First-principles data

According to r2SCAN ΔSCF on r2SCAN+rVV10 geometries, an F atom (bonded to Si of the surface; one of 2 alike) of reacted SF4 (split into F2S (with no bond to the surface) and 2 × F (on Si)) on Si(100)-(2×1), with one OH and one H on each dimer, and every OH on the same side of the row (coverage 0.85 per nm²) (remark: its lab check passed, but had no case like this; the surface is metastable, as it has a lower form; other products may be lower) has a F 1s core-level binding energy (CLBE, from the surface's pre-adsorption vacuum level, aligned to one measured peak) of 690.35 eV.
According to r2SCAN ΔSCF on HSE06 geometries, an added F atom (bonded to 2 Hf at 2.06 to 2.26 Å with an angle of 119°; 2.7 Å into the amorphous HfO2 from the interface) at an O vacancy with added 2 F (charge +2; 0.9 Å into the amorphous HfO2 from the interface) in a stack of amorphous HfO2 on amorphous InGaZnO4 (remark: atoms' shifts narrowly missed their lab check; one small model of the interface; includes a wider rearrangement of the stack; atoms move off their sites) has a core-level F 1s binding energy (on a scale that puts the mean O 1s line of the amorphous HfO2 at 531 eV, calibrated to one measured line of each element) of 686.21 eV.
According to HSE06 ΔSCF on r2SCAN+rVV10 geometries, an F atom (bonded to B, and to Hf of the surface) of intact adsorbed BF3 on hydroxylated m-HfO<sub>2</sub>(001) at a bridging OH coverage of 7.6 nm⁻² (areal coverage of 0.95 per square nanometer) (remark: its lab check passed, but had no case like this) has a F 1s core-level binding energy (CLBE, from the surface's pre-adsorption vacuum level, aligned to one measured peak) of 691.29 eV.
At the RPBE ΔSCF on r2SCAN+rVV10 geometries level, an F atom (in F3Si; bonded to Si) of reacted SiF4 (split into F3Si (on Ta) and F (on Ta)) on clean (110) surface of tantalum (areal coverage of 0.81 per square nanometer) (remark: its lab check passed, but had no case like this; other products may be lower) shows a F 1s BE (vs. E<sub>F</sub>, one-point calibration to experiment) of 685.87 eV.
According to HSE06 ΔSCF on HSE06+D3(BJ) geometries, an added F atom (bonded to 2 W at 2.10 to 2.11 Å with an angle of 100°; 2.1 Å into the monolayer WSe2 from the interface) at a Se vacancy with added 2 F (charge -1; spin moment 1 μB; 1.3 Å into the monolayer WSe2 from the interface) in a stack of monolayer WSe<sub>2</sub> capped with amorphous HfO<sub>2</sub> (remark: atoms' shifts narrowly missed their lab check; one small model of the interface; the mean of any spin-split line) has a F 1s binding energy referenced to the valence band maximum of monolayer WSe<sub>2</sub>, single-line calibrated of 684.03 eV.
At the HSE06 ΔSCF on r2SCAN+rVV10 geometries level, an F atom (bonded to Mo; one of 3 alike) of intact adsorbed MoF6 on wurtzite ZnO(10-10) face after fluorination to 11.9 F atoms per nm² (areal coverage of 0.75 per square nanometer) (remark: its lab check passed, but had no case like this; the surface is metastable, as it has a lower form; partly dissociated, with a bond stretched by over 18%; at best metastable, as a reacted form is lower; a bond of the surface opens; less sure, as electrons probably drifted into a level that the hole pulls down) shows a F 1s core-level binding energy (CLBE, from the surface's pre-adsorption vacuum level, aligned to one measured peak) of 691.84 eV.
According to PBEsol ΔSCF on r2SCAN+rVV10 geometries, a surface F atom (bonded to Si, and to Al of the adsorbate; level with the adsorbate-free surface's top heavy atom) beside intact adsorbed AlMe2(OiPr) on β-Si<sub>3</sub>N<sub>4</sub>(0001) surface with 6.0 F and 6.0 NH per nm² (areal coverage of 0.67 per square nanometer) (remark: its lab check passed, but had no case like this; at best metastable, as a reacted form is lower) has a F 1s core-level binding energy (CLBE, from the surface's pre-adsorption vacuum level, aligned to one measured peak) of 692.73 eV.
According to HSE06 ΔSCF on r2SCAN+rVV10 geometries, an F atom (in F4W; bonded to W; accepting an H bond from O; one of 2 alike) of the adsorbed product of the step O-H* + O-WF5* → (O)2WF4* + HF (earlier: WF6 binds at O-H and loses F as HF) on (101)-oriented α-cristobalite SiO<sub>2</sub> with a single-silanol surface concentration of 4.9 × 10¹⁴ cm⁻² (areal coverage of 0.61 per square nanometer) (remark: its lab check passed, but had no case like this; the product may have lower forms; less sure, as electrons probably drifted into a level that the hole pulls down) has a F 1s core-level binding energy (CLBE, from the surface's pre-adsorption vacuum level, aligned to one measured peak) of 691.94 eV.
At the PBEsol ΔSCF on HSE06+D3(BJ) geometries level, an added F atom (bonded to 1 H at 1.02 Å; 0.9 Å into the amorphous SiO2 from the interface) at an S vacancy with added 2 F (charge 0; 0.8 Å into the monolayer MoS2 from the interface) in a stack of monolayer MoS<sub>2</sub> capped with amorphous SiO<sub>2</sub> (remark: atoms' shifts narrowly missed their lab check; one small model of the interface) shows a F 1s binding energy referenced to the valence band maximum of monolayer MoS<sub>2</sub>, single-line calibrated of 682.32 eV.
At the PBEsol ΔSCF on r2SCAN+rVV10 geometries level, an F atom (bonded to C; one of 3 alike) of intact adsorbed CF3COOH on clean (0001) surface of cobalt (areal coverage of 1.19 per square nanometer) (remark: its lab check passed, but had no case like this) shows a F 1s BE (vs. E<sub>F</sub>, one-point calibration to experiment) of 687.49 eV.
At the r2SCAN ΔSCF on r2SCAN+rVV10 geometries level, an F atom (in C5HF6O2; bonded to C; 3.2 Å above the adsorbate-free surface's top heavy atom; one of 3 alike) of reacted hexafluoroacetylacetone (enol) (split into C5HF6O2 (on Y) and H (on O)) on fluorinated bixbyite Y2O3(111), with 3.1 bridging F per nm² (coverage 0.52 per nm²) (remark: its lab check passed, but had no case like this; other products may be lower) shows a F 1s core-level binding energy (CLBE, from the surface's pre-adsorption vacuum level, aligned to one measured peak) of 693.34 eV.
At the HSE06 ΔSCF on r2SCAN+rVV10 geometries level, an F atom (bonded to Al of the surface; the higher in binding energy of 2 such) of reacted hexafluorobutadiene (split into 3 × F (on Al) and C4F3 (on Al and N)) on AlN(10-10) (clean surface) (areal coverage of 1.08 per square nanometer) (remark: its lab check passed, but had no case like this; other products may be lower) shows a F 1s core-level binding energy (CLBE, from the surface's pre-adsorption vacuum level, aligned to one measured peak) of 689.07 eV.
According to HSE06 ΔSCF on r2SCAN+rVV10 geometries, an F atom (in F5W; bonded to W; F-W 1.86 Å; one of 4 alike) of the adsorbed product of the step S-H* + WF6 → S-WF5* + HF on sphalerite-type ZnS(110) with one H<sub>2</sub>S for each top-layer Zn, one third of them dissociated into SH and H (areal coverage of 0.82 per square nanometer) (remark: its lab check passed, but had no case like this; the surface is metastable, as it has a lower form; the product may have lower forms; less sure, as electrons probably drifted into a level that the hole pulls down) has a F 1s core-level binding energy (CLBE, from the surface's pre-adsorption vacuum level, aligned to one measured peak) of 690.04 eV.
At the RPBE ΔSCF on r2SCAN+rVV10 geometries level, an F atom (bonded to C, and to Ti of the surface; one of 2 alike) of intact adsorbed CF2 on bare, unpassivated (001) surface of the C54 polymorph of TiSi<sub>2</sub> (areal coverage of 0.64 per square nanometer) (remark: its lab check passed, but had no case like this; the thin slab distorts; the surface is metastable, as it has a lower form; at best metastable, as a reacted form is lower) shows a F 1s BE (vs. E<sub>F</sub>, one-point calibration to experiment) of 686.03 eV.
According to PBEsol ΔSCF on HSE06 geometries, an added F atom (bonded to 1 H at 0.94 Å; 2.2 Å into the amorphous SiO2 from the interface at the Si face (0001) of 4H-SiC) at a regular C-C bond with added 2 F (charge +1; spin moment 1 μB; 0.1 Å into the 4H-SiC from the interface at the Si face (0001) of 4H-SiC) in a stack of 4H-SiC/SiO<sub>2</sub> heterostructure formed on the polar faces (model no. 4) (remark: atoms' shifts narrowly missed their lab check; one small model of the interface; the mean of any spin-split line; the passivant doesn't stay bonded at the defect; a bond of the stack has broken; the named bond stays whole, and another breaks) has a F 1s core-electron binding energy (CEBE) from the 4H-SiC VBM, with one-line calibration to experiment of 685.18 eV.
At the PBEsol ΔSCF on r2SCAN+rVV10 geometries level, an F atom (bonded to C; one of 2 alike) of intact adsorbed CF2 on clean α-Al<sub>2</sub>O<sub>3</sub>(0001) slab (areal coverage of 0.73 per square nanometer) (remark: its lab check passed, but had no case like this; at best metastable, as a reacted form is lower; less sure, as electrons probably drifted into a level that the hole pulls down) shows a F 1s core-level binding energy (CLBE, from the surface's pre-adsorption vacuum level, aligned to one measured peak) of 693.54 eV.